Computed values

K2BaO2 in P-3m1, trigonal by r2SCAN+rVV10 → modulus of rigidity 21 GPa, Young's modulus E 54 GPa
hafnium oxysulfide in P213, cubic by DFT-r2SCAN → theoretical density 8.21 g/cm^3, ΔE vs. competing phases -4 meV per atom, E_coh 6.86 eV atom⁻¹
Ni2MoO6 in P-31m, trigonal by r2SCAN+U → theoretical density 5.87 g/cm^3, ΔE vs. competing phases 120 meV per atom
alpha-lanthanum sesquisulfide by DFT-HSE06 → computed smallest direct band-gap energy Eg,dir 1.76 eV, computed E_gap with SO coupling 1.72 eV; vs expt.: La2S3 (phase not stated): band gap 3.0 eV; La2S3 (γ, Th3P4-defect structure, I-43d): optical gap 2.8 eV
Ca2Mo3O8 in P-1, triclinic by r2SCAN+U → modulus of rigidity 48 GPa, Young's modulus E 129 GPa
Ba2Si5N8 in Pmn21, orthorhombic by DFT-r2SCAN → modulus of rigidity 109 GPa, Young's modulus E 270 GPa
Ir2Au4Be2Al in I4/mmm, tetragonal by DFT-r2SCAN → net magnetic moment μ 0.0 μB per atom
NaPd3AsP5 in C2/c, monoclinic by DFT-r2SCAN → atomic volume 18 Å³ per atom
Ba2LaSc4In3O2 in I4/mmm, tetragonal by DFT-r2SCAN → E_form -1.3 eV atom⁻¹
Co3Ni in P63/mmc, (0001) surface by PET-MAD → non-dissociative H2O adsorption energy for structures optimised and evaluated with a machine-learning interatomic potential -0.55 eV
Nb2Fe2GeSi(102) surface in Pmc21, orthorhombic by DFT-r2SCAN → E_surf 2.0 J/m²
In2SbTe in R3m, rhombohedral by r2SCAN+rVV10 → theoretical density 5.72 g/cm^3, ΔE vs. competing phases 68 meV per atom, E_coh 2.90 eV atom⁻¹
CdIn4Sb4S in R3m, rhombohedral by the study of doping limits (r2SCAN+rVV10, against HSE06's band edges) → upper limit of the Fermi level under n-type doping, measured down from the CBM -0.17 eV, p-type pinning level E_pin − E_VBM -0.33 eV
ZnBeSe2 in I-42d, tetragonal by the study of doping limits (r2SCAN, against HSE06's band edges) → p-type pinning level E_pin − E_VBM -0.51 eV, upper limit of the Fermi level under n-type doping, measured down from the CBM 0.86 eV
Cs3VSe4 in Pnma by r2SCAN+rVV10 → modulus of rigidity 6 GPa, Young's modulus E 17 GPa
Ti3GaO in Cmcm, orthorhombic by DFT-r2SCAN → atomic volume 13 Å³ per atom
3R-tungsten disulphide by the RPA on two polymorphs (on r2SCAN's orbitals) → energy above the other polymorph in the random phase approximation 10 meV per atom
Ba7LaO8 in Fm-3m by r2SCAN+rVV10 → E_surf for the lowest-energy termination of the most easily formed face 0.42 J/m²
PbSnGe2Te4 in R3m, rhombohedral by r2SCAN+rVV10 → E_form -0.2 eV atom⁻¹
KAlTe2 in Fdd2, orthorhombic, against: water by G0W0@r2SCAN → bandgap calculated with G0W0 3.66 eV
Na2Zn7Sn2As8 in Pm, monoclinic by r2SCAN+rVV10 → E_form -0.3 eV atom⁻¹
RaSnAs2(110) surface in I4/mcm, tetragonal by r2SCAN+rVV10 → ionization potential (IP) 2.1 eV
LiAlTiO4 in P4122 by DFT-r2SCAN → net magnetic moment μ 0.0 μB per atom
magnesium tin nitride in P41212, tetragonal, interstitial He atom by DFT-r2SCAN → change in the cell's net magnetic moment due to a single helium interstitial 0.00 Bohr magnetons
Sc2Hf3B2C4 in P63/mmc by DFT-r2SCAN → modulus of rigidity 167 GPa, Young's modulus E 394 GPa
UTaN3(001) surface in Pnma, orthorhombic by DFT-r2SCAN → E_surf 1.5 J/m²
SrCa2F6 in P-3m1 by r2SCAN+rVV10 → theoretical density 3.67 g/cm^3, E_coh 5.57 eV atom⁻¹
TaCoB in Pnma by DFT-r2SCAN → E_form -0.6 eV atom⁻¹
Pt2AlO6 in P42/mnm by DFT-r2SCAN → computed band gap 0.0 eV
PZT 50/50 in P4mm, tetragonal by DFT-r2SCAN → E_form -2.6 eV atom⁻¹
Sn2Ge5Si in I-4, tetragonal by HSEsol → net magnetic moment μ 0.0 μB per atom
KHf7TaC2N8 in Pm, monoclinic, no spin by DFT-r2SCAN → atomic volume 14 Å³ per atom